DFT results

r²SCAN predicts that Mn2Co2NiPtAl2 in P-4m2, #115 has an electric field gradient Vzz at Pt of 0.80 ×10²¹ V/m² and a quadrupole asymmetry parameter for platinum of 0.00.
r²SCAN gives Cr6RuIr5 in Immm an electric field gradient Vzz at Ru of 2.81 ×10²¹ V/m², an abs(CQ) for Ru of 31.3 MHz and a highest nuclear quadrupole resonance frequency of ruthenium of 9.37 MHz.
r²SCAN predicts that LuPtAl in Pnma, #62 has an electric field gradient Vzz at Pt of 31.7 ×10²¹ V/m² and a quadrupole asymmetry parameter for platinum of 0.62.
r²SCAN predicts that Y3RhIr2Zn3 in P-62m, #189 has an electric field gradient Vzz at Ir of 21.1 ×10²¹ V/m² and a quadrupole asymmetry parameter for iridium of 0.00.
r²SCAN gives VPd14Pt in P4/mmm, #123 an electric field gradient Vzz at Pt of 3.28 ×10²¹ V/m² and a quadrupole asymmetry parameter for platinum of 0.00.
r²SCAN predicts that MoCrRuPt in Pmmm has an electric field gradient Vzz at Pt of -8.15 ×10²¹ V/m² and a quadrupole asymmetry parameter for platinum of 0.06.
r²SCAN gives La5In2Bi in I4/mcm, #140 an electric field gradient Vzz at In of -9.25 ×10²¹ V/m², a quadrupole asymmetry parameter for indium of 0.67, an abs(CQ) for In of 173 MHz, a highest nuclear quadrupole resonance frequency of indium of 27.7 MHz, an electric field gradient Vzz at Bi of -17.8 ×10²¹ V/m² and a quadrupole asymmetry parameter for bismuth of 0.00.
r²SCAN predicts that ZrAuB in Cmcm, #63 has an electric field gradient Vzz at Au of -9.00 ×10²¹ V/m² and a quadrupole asymmetry parameter for gold of 0.29.
r²SCAN gives Sc4IrPt3 in Pmmm an electric field gradient Vzz at Ir of -6.33 ×10²¹ V/m², a quadrupole asymmetry parameter for iridium of 0.45, an abs(CQ) for Ir of 125 MHz and a highest nuclear quadrupole resonance frequency of iridium of 64.5 MHz.
r2SCAN+rVV10 gives Sr3Ir in Cmcm an electric field gradient Vzz at Ir of -5.17 ×10²¹ V/m², a quadrupole asymmetry parameter for iridium of 0.58, an abs(CQ) for Ir of 102 MHz and a highest nuclear quadrupole resonance frequency of iridium of 53.8 MHz.
r²SCAN predicts that Mg8IrGe2 in C2/m has an electric field gradient Vzz at Ir of 14.0 ×10²¹ V/m², a quadrupole asymmetry parameter for iridium of 0.69, an abs(CQ) for Ir of 275 MHz, a highest nuclear quadrupole resonance frequency of iridium of 148 MHz and a quadrupole asymmetry parameter for germanium of 0.41.
r²SCAN gives BaIrZn2Ge in P4/mmm, #123 an electric field gradient Vzz at Ir of 4.90 ×10²¹ V/m² and a quadrupole asymmetry parameter for iridium of 0.00.
r²SCAN gives Pd4Au4Bi in I4/mmm, #139 an electric field gradient Vzz at Au of 8.92 ×10²¹ V/m² and a quadrupole asymmetry parameter for gold of 0.13.
r2SCAN+U predicts that orthorhombic M-type lanthanum hexaferrite has an electric field gradient Vzz at La of -9.90 ×10²¹ V/m², a quadrupole asymmetry parameter for lanthanum of 0.75, an abs(CQ) for La of 49.3 MHz and a highest nuclear quadrupole resonance frequency of lanthanum of 9.93 MHz.
r²SCAN predicts that MnAuZn2 in I4/mmm, #139 has an electric field gradient Vzz at Au of 8.55 ×10²¹ V/m² and a quadrupole asymmetry parameter for gold of 0.00.
r²SCAN gives Mg4AuSn in Pnma, #62 an electric field gradient Vzz at Au of 19.7 ×10²¹ V/m², a quadrupole asymmetry parameter for gold of 0.24, an abs(CQ) for Au of 261 MHz and a highest nuclear quadrupole resonance frequency of gold of 132 MHz.
r²SCAN predicts that WRh2Pt in Amm2, #38 has an electric field gradient Vzz at Pt of -4.65 ×10²¹ V/m² and a quadrupole asymmetry parameter for platinum of 0.62.
r2SCAN+rVV10 gives HgBeTe2 in I-42d, #122 an electric field gradient Vzz at Hg of 7.52 ×10²¹ V/m², a quadrupole asymmetry parameter for mercury of 0.00, an abs(CQ) for Hg of 70.4 MHz, a highest nuclear quadrupole resonance frequency of mercury of 35.2 MHz and an electric field gradient Vzz at Be of -0.039 ×10²¹ V/m².
r²SCAN gives MgHfAuIn in P4mm, #99 an electric field gradient Vzz at Au of 1.34 ×10²¹ V/m², a quadrupole asymmetry parameter for gold of 0.00, an abs(CQ) for Au of 17.7 MHz and a highest nuclear quadrupole resonance frequency of gold of 8.83 MHz.
r²SCAN predicts that AuGe12Si16P3 in P1, #1 has an electric field gradient Vzz at Au of -12.4 ×10²¹ V/m², a quadrupole asymmetry parameter for gold of 0.31, an abs(CQ) for Au of 164 MHz and a highest nuclear quadrupole resonance frequency of gold of 83.3 MHz.
r²SCAN gives Y2AuGa2 in C2/m, #12 an electric field gradient Vzz at Au of 22.4 ×10²¹ V/m², a quadrupole asymmetry parameter for gold of 0.17, an abs(CQ) for Au of 297 MHz and a highest nuclear quadrupole resonance frequency of gold of 149 MHz.
r²SCAN gives Ba2Pd3PtSb4 in P-4m2 an electric field gradient Vzz at Pt of 1.84 ×10²¹ V/m² and a quadrupole asymmetry parameter for platinum of 0.00.
r²SCAN predicts that Ni2IrS4 in Imma, #74 has an electric field gradient Vzz at Ir of -10.9 ×10²¹ V/m², a quadrupole asymmetry parameter for iridium of 0.09, an abs(CQ) for Ir of 214 MHz and a highest nuclear quadrupole resonance frequency of iridium of 107 MHz.
r²SCAN predicts that V5Ru6Pt in Immm has an electric field gradient Vzz at Pt of 8.09 ×10²¹ V/m² and a quadrupole asymmetry parameter for platinum of 0.33.